Calculated properties

Q: What does transition-state theory on r2SCAN+rVV10 give for an isolated Cu adatom on Cu(100) with in-surface Si at a concentration of 1/4 ML (remark: not checked against measurements; the added element's arrangement is assumed; the prefactor is assumed, and may be tenfold off)?
A: The surface exchange rate per path for the adatom at 25 °C is 3.1e+07 s⁻¹, the surface exchange rate per path for the adatom at 100 °C is 3.3e+08 s⁻¹, the surface exchange rate per path for the adatom at 250 °C is 5.1e+09 s⁻¹ and the surface exchange rate per path for the adatom at 400 °C is 2.3e+10 s⁻¹.